Simulation summary

r2SCAN+rVV10 predicts that rhombohedral SnPaCl6 [No. 148] has a net moment of 0.12 μB per atom.

r2SCAN meta-GGA gives tetragonal EuLi2SiS4 [No. 121] a net moment of 0.88 μB per atom.

r2SCAN meta-GGA predicts that orthorhombic ZnRu2Sc8 [No. 44] has a net moment of 0.00 μB per atom.

r2SCAN+U predicts that monoclinic PuNaCl5 [No. 15] has a net moment of 0.57 μB per atom.

r2SCAN+U gives A-site ordered spinel Cr4GaLiO8 a net moment of 0.00 μB per atom.

r2SCAN meta-GGA predicts that tetragonal Co3MgSc4 [No. 123] has a net moment of 0.14 μB per atom.

r2SCAN+rVV10 predicts that rhombohedral MnGeTe3 [No. 148] has a net moment of 0.80 μB per atom.

r2SCAN+rVV10 gives trigonal RuLiCs2I6 [No. 164] a net moment of 0.00 μB per atom.

r2SCAN+U+rVV10 predicts that trigonal Mn2SrCl6 [No. 162] has a net moment of 0.00 μB per atom.

r2SCAN meta-GGA predicts that orthorhombic CrTi3B4 [No. 47] has a net moment of 0.16 μB per atom.

r2SCAN meta-GGA predicts that triclinic SnCu2KF8 [No. 2] has a net moment of 0.08 μB per atom.

r2SCAN meta-GGA gives tetragonal AmCu2NaF8 [No. 97] a net moment of 0.33 μB per atom.